{"formula": "CSi3", "sg": "P2/m", "xc": "mTASK", "density of states N(E) averaged over approximately EF ± 0.2 eV [states/eV per atom]": 0.160}